Mn on Si's site in 4H-SiC in P63mc (4H polytype, quasi-cubic (k) Si site, charge -2, 5 unpaired electrons, no free-carrier scattering, 1e20 defects/cm³) was studied in r2SCAN + T-matrix and Boltzmann transport (remark: this method missed its lab check on dopants that give free carriers; the defect's scattering is probably a little low; leaves out scattering by the defect's spin or reorientation), where its κL (⊥ c, 300 K) equals 219 W/mK and its phonon thermal conductivity parallel to the c-axis at T = 300 K equals 190 W/mK. Within HSE06 (partly with r2SCAN force constants) + T-matrix and Boltzmann transport, manganese incorporated on the aluminum sublattice in aluminum nitride (AlN) (q = -1, S = 5/2, n_def = 1×10²⁰ cm⁻³, without phonon–carrier scattering, orientational average) (remark: the same calculation in r2SCAN missed its lab check on dopants that give free carriers; the defect's scattering is probably a little low; leaves out scattering by the defect's spin or reorientation) is found to have a lattice thermal conductivity at 300 K with defect scattering from force-constant changes only of 225 W/mK.